Calculated properties

Within DFT-PBE, InAl2 (Immm) is found to have a density of 4.560 g/cm³, a mean distance to the nearest neighbour of 2.911 Å, a lattice constant a of 3.080 Å, a lattice constant b of 3.973 Å, a lattice constant c of 10.05 Å and a mean distance from the In site to its 12 nearest neighbours of 3.126 Å. Within DFT-PBEsol, Pt<sub>3</sub>Au (Pm-3m) is found to have a density of 21.00 g/cm³, a mean distance to the nearest neighbour of 2.797 Å, a lattice constant a of 3.955 Å and a mean distance from the Pt site to its 12 nearest neighbours of 2.797 Å. Within DFT-PBEsol, PbWS4 (I41/a) is found to have a density of 5.863 g/cm³, a mean distance to the nearest neighbour of 2.322 Å, a lattice constant a of 6.160 Å, a lattice constant c of 15.51 Å and a mean distance from the S site to its first shell of neighbours of 2.198 Å. NbPO5 (P4/nmm) (started as P4/n) was studied in DFT-PBEsol, where its density equals 3.998 g/cm³, its mean distance to the nearest neighbour equals 1.604 Å, its lattice constant a equals 6.451 Å, its lattice constant c equals 4.069 Å and its shortest distance from Nb to another atom equals 1.772 Å. B20 NiSi (P213) (+2.4% uniaxial strain along [001]) was studied in DFT-PBEsol, where its density equals 6.438 g/cm³, its mean distance to the nearest neighbour equals 2.347 Å, its shortest distance from Ni to its first shell of neighbours equals 2.347 Å, its longest distance from Ni to its first shell of neighbours equals 2.443 Å and its mean transverse strain equals -1.028 %. In experiments on unstrained NiSi (Pnma), the density is 5.99 g/cm³. CdZnSeTe (R3m) was studied in DFT-PBEsol, where its density equals 5.702 g/cm³, its mean distance to the nearest neighbour equals 2.535 Å, its lattice constant a equals 4.296 Å, its lattice constant c equals 21.01 Å and its mean distance from the Zn site to its 4 nearest neighbours equals 2.580 Å. Within DFT-PBEsol, LiMgNdHg (F-43m) (remark: not the ground state) is found to have a density of 6.663 g/cm³, a mean distance to the nearest neighbour of 3.122 Å, a lattice constant a of 7.211 Å and a mean distance from the Li site to its 8 nearest neighbours of 3.122 Å. Within PBE+D3(BJ), NbSnS<sub>4</sub> (P2/m) is found to have a density of 4.454 g/cm³, a mean distance to the nearest neighbour of 2.494 Å, a lattice constant a of 5.602 Å, a lattice constant b of 3.510 Å, a lattice constant c of 6.444 Å and a β of the conventional cell of 90.63 °. Within DFT-PBE, ScTiSO<sub>6</sub> (P312) is found to have a density of 3.884 g/cm³, a mean distance to the nearest neighbour of 1.835 Å, a lattice constant a of 4.910 Å, a lattice constant c of 4.524 Å and a mean distance from the Sc site to its 6 nearest neighbours of 2.171 Å. potassium tetrafluoronickelate(II) (K<sub>2</sub>NiF<sub>4</sub>) (I4/mmm) was studied in DFT-PBEsol, where its density equals 3.437 g/cm³, its mean distance to the nearest neighbour equals 2.169 Å, its lattice constant a equals 3.983 Å, its lattice constant c equals 12.96 Å and its mean distance from the Ni site to its 6 nearest neighbours equals 1.991 Å. In the lab, it shows a = 4.006, c = 13.076 Å (tetragonal, X-ray powder diffraction). Within DFT-PBE, SiSn (Fm-3m) is found to have a density of 5.398 g/cm³, a mean distance to the nearest neighbour of 2.826 Å, a lattice constant a of 5.653 Å and a shortest distance from Sn to another atom of 2.826 Å. LaSiGeTaO<sub>8</sub> (I-4m2) was studied in DFT-r2SCAN, where its density equals 6.164 g/cm³, its mean distance to the nearest neighbour equals 1.788 Å, its lattice constant a equals 6.947 Å, its lattice constant c equals 6.125 Å and its mean distance from the La site to its 4 nearest neighbours equals 2.316 Å. cubic PbVO3 (Pm-3m) was studied in DFT-PBE (remark: doubtful), where its density equals 8.599 g/cm³. Within DFT-PBE, Ag<sub>2</sub>AlGaSe<sub>4</sub> (I-42m) is found to have a density of 5.119 g/cm³ and a mean distance to the nearest neighbour of 2.501 Å. Ga<sub>3</sub>As<sub>2</sub>N<sub>5</sub> (I-4m2) was studied in DFT-r2SCAN, where its density equals 5.466 g/cm³, its mean distance to the nearest neighbour equals 2.003 Å, its lattice constant a equals 3.291 Å, its lattice constant c equals 24.06 Å and its mean distance from the As site to its 4 nearest neighbours equals 2.153 Å. Within PBE+D3(BJ), PbOS (P4/nmm) is found to have a density of 8.130 g/cm³, a mean distance to the nearest neighbour of 2.520 Å, a lattice constant a of 3.729 Å, a lattice constant c of 7.498 Å and a mean distance from the Pb site to its 4 nearest neighbours of 2.290 Å.